Within r2SCAN+rVV10, H6Si2O (space group P2_12_12_1, orthorhombic) is found to have a nearest-neighbour bond length d(H–Si) of 1.48 Å and a nearest-neighbour bond length d(Si–O) of 1.64 Å. InScLa2O6 (space group P2_1/c, monoclinic) was studied in r2SCAN, where its energy separation between the two highest valence bands equals 0.06 eV. TiRb2TeSe2 (space group Cmcm, orthorhombic) was studied in r2SCAN+rVV10, where its average net Bader charge per Rb atom equals 0.80 e, its average net Bader charge per Ti atom equals 1.65 e, its average net Bader charge per Te atom equals -1.08 e and its average net Bader charge per Se atom equals -1.09 e. Pt2OsLa6Cl3 (space group C2/m, monoclinic) was studied in r2SCAN+rVV10, where its electronic density of states N(E_F) with SO coupling equals 0.66 per eV per atom and its cohesive energy including spin-orbit coupling equals 5.49 eV per atom. Cd2Tl3F7 (space group I4/mmm, tetragonal) was studied in r2SCAN, where its energy above the hull (EAH) equals 18 meV per atom, its atomisation energy per atom equals 3.39 eV per atom, its ρ equals 7.40 g/cm^3 and its E_form (SOC) equals -2.128 eV per atom. Within HSE06, V4CaSr3O12 (space group Cm, monoclinic) is found to have a theoretical electronic band gap of 1.97 eV. Al4ZnCu3Y2 (space group P-4m2, tetragonal) was studied in r2SCAN, where its density of electronic states at ε_F equals 0.43 per eV per atom. Pd2Hf2Mg (space group P4/mbm, tetragonal) was studied in r2SCAN, where its unscreened Drude ħω_p equals 3.48 eV, its lowest principal unscreened plasma frequency equals 2.91 eV, its position of the lowest plasmon resonance equals 13.63 eV, its plasmonic quality factor −ε_1/ε_2 at 633 nm equals 0.02, its solar absorptivity of the opaque material equals 41 % and its daylight transmission at 10 nm thickness equals 26 %.